HgMoNi$_2$ (P4/mmm, #123) by LDA => volume 13.2 Å³/atom